DFT results

When diamond-cubic Ge (Fd-3m) (+1.5% biaxial strain in the (001) plane, other dimensions held) is calculated with DFT-PBEsol (remark: doubtful), the density of states within about 0.2 eV of the Fermi level is 0.027 states/eV per atom.